Within PBEsol, anatase TiO2 with 1 La for Ti and 1 Sb for Ti in 16 formula units (lowest arrangement found, stress-free, space group P1) (remark: not checked against measurements; functionals give different space groups) is found to have a calculated band gap of 2.10 eV.

a free-standing HfO2 slab (parent phase: antipolar orthorhombic Pbca, orientation: (010), cation layers: 6) ((a, b, c) = (10.0, 5.2, 5.0) Å for indexing, 2:1 F-for-O exchange on both faces, 2 O replaced per face per 50 Å² cell) was studied in r2SCAN+rVV10 (remark: not checked against measurements), where its mean bond distance from surface F to its 2 nearest-neighbor cations equals 2.13 Å, its average Bader charge on surface F atoms bonded to 2 cations equals -0.74 e, its mean bond distance from surface O to its 2 nearest-neighbor cations equals 1.95 Å, its average Bader charge on surface O atoms bonded to 2 cations equals -1.22 e, its mean bond distance from surface O to its 3 nearest-neighbor cations equals 2.10 Å and its average Bader charge on surface O atoms bonded to 3 cations equals -1.33 e.

Within ωB97M-V//r2SCAN+rVV10, the etch step (*O)2SiF2 + ClF3(g) → (*O)SiF3 + *OClF2 (ClF3 breaking the Si-O back bond) on F-covered α-quartz SiO2(0001) at 9.7 F nm⁻² (periodic surface cell, 1.44 nm² in area) (remark: not checked against measurements) is found to have a reaction energy from the separated reactants to the product, at the best site found of 0.23 eV.

Within B3LYP-D4/C-PCM, GaAs cluster Ga(OH)2(H2O)-AsH2, first transition state of aqueous Ga-As bond oxidation by H2O2 (6 further explicit waters, etchant at 1 mol/L, multistep oxidation; at this point: Ga-O forms, Ga-O breaks and 2 H transfers) is found to have a Ga–As(leaving group) distance of 2.436 Å, a magnitude of the imaginary vibrational frequency of 584 1/cm, a r(Ga–O, forming) of 1.996 Å and an attack angle relative to the bond to the leaving group of 99 deg.